{"formula": "amorphous oxide with a metal composition of In:Ga:Zn = 1:2:1", "case": "O atom (bonded to 1 In and 3 Ga at 1.88 to 2.38 Å), no defects, quench #7", "xc": "LAK on r2SCAN geometries", "remark": "such values missed their lab check; a learned potential made the glass", "quadrupole coupling C_Q of ¹⁷O [MHz]": 2.08}
{"formula": "interstitial H in amorphous In-Y oxide (In:Y = 5:1)", "xc": "HSE06", "remark": "a learned potential made the glass; not checked against measurements; only 4 of 12 sites gave a value; a larger cell would probably lower r2SCAN's barrier at some sites", "standard deviation over sites of the lowest single-hop barrier (charge -1, from H on metal to a hydroxyl) [eV]": 0.43}
{"formula": "(2×1)-reconstructed Si0.5Ge0.5(100) surface with each dimer atom terminated by one hydrogen atom", "case": "etch step (*Ge)2(*SiH)Ge• + HCl(g) → (*Ge)2(*SiH)GeCl + H(g) (the dangling bond taking Cl from HCl), 1.22 nm² surface cell", "xc": "HSE06-D3(BJ)//r2SCAN+rVV10 with a CCSD(T) cluster correction", "remark": "not checked against measurements; one random arrangement of the alloy", "adsorption energy before reaction (negative if bound) [eV]": -0.18, "reaction energy (from the separated reactants to the separated products) [eV]": 0.81, "reaction energy (from the separated reactants to the adsorbed products, before desorption) [eV]": 0.83, "desorption energy of the gaseous product [eV]": -0.02}
{"formula": "Al2O3 on GaN(0001)", "case": "Al atom (bonded to 1 H at 1.67 Å and 4 O at 1.82 to 1.93 Å; bonded to the added H; 2.0 Å into the amorphous Al2O3 from the interface at the Ga face (0001) of GaN) at an O vacancy with added 2 H (charge 0; 0.7 Å into the amorphous Al2O3 from the interface at the Ga face (0001) of GaN) in a stack", "xc": "r2SCAN ΔSCF on HSE06 geometries", "remark": "atoms' shifts narrowly missed their lab check; one small model of the interface; the glass has partly ordered; the frozen core made Al's shifts 12% off in test molecules", "core-level Al 2p binding-energy shift (relative to the mean line inside the amorphous Al2O3 without the defect) [eV]": -0.47}
{"formula": "AlN (P63mc) with C on 2.78% of the Al sites (1.3×10²¹ cm⁻³)", "case": "periodic array of neutral dopants, at the undoped r2SCAN lattice, site symmetry m, no spin-orbit coupling", "xc": "TASK on r2SCAN geometries", "remark": "not checked against measurements", "calculated mean energy of the majority-spin C p level in the gap (above the valence band edge) [eV]": 2.99, "calculated bottom of the majority-spin C p level in the gap (above the valence band edge) [eV]": 2.93, "calculated top of the majority-spin C p level in the gap (above the valence band edge) [eV]": 3.03, "filling of the majority-spin C p level in the gap [%]": 100, "share on C of the majority-spin C p level in the gap [%]": 51}
{"formula": "initially bare Rh(111), after adsorbing 5.4 S per nm²", "case": "removal of one surface atom as Rh(g), 0.75 nm² cell", "xc": "RPBE//r2SCAN+rVV10", "remark": "not checked against measurements; an upper bound; r2SCAN+rVV10's magnetism here may be an artefact", "removal energy (at the easiest site found, with any ligands taken from the surface) [eV]": 6.32}
{"formula": "N on O's site near the interface of amorphous SiO2 on amorphous InGaZnO4", "case": "1.3 Å into the amorphous InGaZnO4 from interface 1, at a site bonded to 1 Ga + 2 In", "xc": "TASK", "remark": "one site in one model; the same calculation in HSE06 missed its lab check", "transition level above valence band of amorphous InGaZnO4 (0/-1) [eV]": 1.32}
{"formula": "H_i defect in amorphous Ga-Zn oxide, cation ratio Ga:Zn = 5:1", "case": "independent structural model 4 with 174 atoms", "xc": "HSE06 + transition-state theory with r2SCAN prefactors", "remark": "a learned potential made the glass; the activation energy is too high, to judge by measurements", "log10 of the diffusivity's Arrhenius prefactor in cm²/s (charge +1, 100 to 400 °C)": -1.0}
{"formula": "5-fold site of α-AlF3(01-12)", "case": "reaction Al(CF3COO)3* → Al vacancy + Al(CF3COO)3(g) at a top Al atom (originally bonded to 5 F), 1.92 nm² surface cell", "xc": "RPBE//r2SCAN+rVV10", "remark": "not checked against measurements; a state may be metastable", "desorption energy of the etch product [eV]": 1.47}
{"formula": "amorphous InZnO_x (In/Zn = 2/1)", "case": "Zn atom (bonded to 5 O; to 4 O without the defect; 2.28 Å from the defect) at interstitial H (charge +1; as a hydroxyl; nearest metals Zn at 2.3 Å, Zn at 2.4 Å, In at 2.7 Å, Zn at 2.9 Å and In at 2.9 Å)", "xc": "HSE06 on r2SCAN geometries", "remark": "such values missed their lab check; a learned potential made the glass", "quadrupole coupling C_Q of ⁶⁷Zn [MHz]": -12.2}
{"formula": "amorphous InZnO_x (In/Zn = 1/2)", "case": "In atom (bonded to 4 O and 1 H; to 4 O without the defect; 1.87 Å from the defect) at an O vacancy holding one H (charge +1; as H on metal; the missing O was bonded to 1 In and 3 Zn; nearest metals Zn at 1.7 Å, In at 1.9 Å, Zn at 2.2 Å, Zn at 2.7 Å and In at 3.3 Å)", "xc": "LAK on r2SCAN geometries", "remark": "such values missed their lab check, which had only other elements; a learned potential made the glass", "quadrupole coupling C_Q of ¹¹⁵In [MHz]": -185}
{"formula": "HZO", "sg": "Pc", "case": "(La_Zr–Y_Hf) defect complex, ordered alloy, lowest-energy configuration for each charge state", "xc": "DD-r2SCAN", "remark": "not checked against measurements", "lowest principal value of the elastic dipole (positive if it expands the crystal) (charge 0) [eV]": 24.6, "middle principal value of the elastic dipole (positive if it expands the crystal) (charge 0) [eV]": 28.8, "highest principal value of the elastic dipole (positive if it expands the crystal) (charge 0) [eV]": 34.4}
{"formula": "amorphous oxide with a metal composition of In:Ga:Zn = 3:1:1", "case": "In atom (neighbours O at 2.15, 2.28, 2.29, 2.29 and 2.35 Å; H at 1.73 Å; nearest metal Ga at 3.16 Å; 1.73 Å from the defect) at interstitial H (charge -1; as H on metal; nearest metals In at 1.7 Å, Ga at 2.4 Å, Ga at 2.9 Å, In at 2.9 Å and In at 3.2 Å)", "xc": "LAK on r2SCAN geometries", "remark": "such values missed their lab check, which had only other elements; a learned potential made the glass; usually not the lowest form at this charge", "quadrupole coupling C_Q of ¹¹⁵In [MHz]": -323, "field-gradient asymmetry η": 0.21}
{"formula": "Sr5Ti4O13:Ba (Ruddlesden-Popper structure, 1 Ba in place of Sr per 2 f.u.)", "case": "zero stress, P1, axes of the ideal RP cell with a ≤ b", "xc": "PBEsol", "remark": "not checked against measurements; functionals disagree on whether it's polar; includes local shifts around the defects", "mean polar displacement of Ti along a [Å]": 0.024, "mean polar displacement of Ti along b [Å]": 0.026, "mean polar displacement of Ti along c [Å]": 0.002}
{"formula": "Al1 Ga1 Sb2", "sg": "P-4m2", "case": "C_i defect, alloy with an ordered atomic arrangement", "xc": "HSE06", "remark": "a charge may not be stable; a lower state may be missing; spin-orbit coupling matters here, and is left out; this method missed its lab check", "transition level above valence band (-1/-2) [eV]": 0.95, "transition level below conduction band (-1/-2) [eV]": 0.14}
{"formula": "ligand redistribution Ti(CH3)Cl3(g) + AlH(CH3)2(g) → TiH(CH3)Cl2(g) + Al(CH3)2Cl(g)", "xc": "collision-limit rate theory on PBE0-D3(BJ)//ωB97X-D3(BJ)", "remark": "not checked against measurements; no saddle was found, and the real rate may be far lower", "log10 of an upper bound on the rate constant in cm³ molecule⁻¹ s⁻¹ (100 °C, high-pressure limit)": -11.5, "log10 of an upper bound on the rate constant in cm³ molecule⁻¹ s⁻¹ (200 °C, high-pressure limit)": -10.9, "log10 of an upper bound on the rate constant in cm³ molecule⁻¹ s⁻¹ (300 °C, high-pressure limit)": -10.5, "log10 of an upper bound on the rate constant in cm³ molecule⁻¹ s⁻¹ (400 °C, high-pressure limit)": -10.2}